{"compound": "isolated slab with 2 metal-atom layers built from bulk P42/nmc Hf₀.₅Zr₀.₅O₂ in the (001) orientation", "system": "indexed on a 3.6 × 3.6 × 5.2 Å cell, Hf and Zr in alternate planes, in-plane lattice relaxed, with areas as cut, bare, held to its symmetry", "method": "r2SCAN+rVV10", "remark": "not checked against measurements; keeps its phase only while its symmetry is held", "γ_surf (mean of both faces) [J m⁻²]": 0.99, "E − E(bulk monoclinic P21/c) [meV per cation]": 888.0, "vacuum-level difference ΔE_vac between the two sides (absolute value) [eV]": 0.00}
{"compound": "free-standing (1̄11) slab of monoclinic (P21/c) ZrO₂ with 5 cation layers", "system": "H₂O uptake: 2 per 44 Å² per face", "method": "LDA on r2SCAN+rVV10 geometries", "remark": "the same calculation in r2SCAN+rVV10 missed its lab check", "γ_surf (mean of both faces, relative to the crystal and free H2O at 0 K) [J m⁻²]": 0.12, "integral adsorption energy per H₂O, starting from the uncovered film (negative for exothermic uptake) [eV]": -1.631}
{"compound": "free-standing (100) slab of monoclinic (P21/c) HfO₂ with 3 cation layers", "system": "without adsorbed species", "method": "LDA on r2SCAN+rVV10 geometries", "remark": "not checked against measurements; it may have no barrier to the lower form; only metastable", "γ_surf (mean of both faces) [J m⁻²]": 2.42, "E − E(bulk monoclinic P21/c) [meV per cation]": 1369.4, "vacuum-level difference ΔE_vac between the two sides (absolute value) [eV]": 1.04}
{"compound": "a free-standing (110) film of 4 cation layers cut from rutile (P42/mnm) TiO2", "system": "2×1 cell, with 4 H2O taken up on each face per 38 Å² cell", "method": "r2SCAN+rVV10", "remark": "this method missed its lab check", "γ_surf (mean of both faces, relative to the crystal and free H2O at 0 K) [J m⁻²]": -0.70, "integral adsorption energy per H₂O, starting from the uncovered film (negative for exothermic uptake) [eV]": -0.919}